formula, symmetry, case, method, result
Lu5Ir2, C2/c, iridium-193 Mössbauer spectra, r2SCAN meta-GGA, chemical isomer shift of Ir relative to iridium metal 2.75 mm/s
SrCaB2O5, Pbca, -, r2SCAN shifted to the HSE06 gap, "direct optical absorption onset E_onset at 1 μm⁻¹ 7.23 eV; calculated absorption onset energy minus bandgap 0.67 eV; direct optical absorption onset E_onset at 10 μm⁻¹ 7.98 eV; linear absorption coefficient (direct transitions, 589 nm) 0.00 per μm; ideal PCE at 0.5 μm absorber thickness (direct transitions only) 0.0 %"
FeCu2Zn, P4mm, -, r2SCAN meta-GGA, net spin moment 0.67 μ_B/atom
NaClO4·H2O, C2/c, -, HSE06 hybrid DFT, calculated E_g 7.57 eV